Calculated properties

O₈SnTi₃ (P2) by r2SCAN => energy separation between the two highest valence bands 0.06 eV
Pd₂SeTe₂ (P2₁/m) by r2SCAN => palladium 4d density of states at the Fermi energy per eV per palladium atom 0.34, tellurium 5s density of states at the Fermi energy per eV per tellurium atom 0.033, tellurium 5p density of states at the Fermi energy per eV per tellurium atom 0.56, selenium 4p density of states at the Fermi energy per eV per selenium atom 0.39